Computed values

compound	symmetry	system	method	calculated bandgap energy [eV]
triclinic ZnCd2SnSe4	P1, #1	-	HSE06	1.36
monoclinic Hg4BeMgS6	Cm, #8	-	PBEsol	0.68
orthorhombic Hg3MgS2Se2	Fmm2, #42	-	HSE06	1.00
orthorhombic Ni4Zr3Ge2Si2	Immm, #71	+3% (010) biaxial strain	HSE06	0.00
monoclinic CdGe2Br6	C2/m, #12	using the PbGe2Br6 cell parameters	LDA	2.21
monoclinic In3ScSe4Te2	Cm, #8	-	B3LYP	0.83
CaSi4O4	I41/amd	-	HSE06	1.61
tetragonal AlCuY2	P4/mmm, #123	-	HSE12	0.00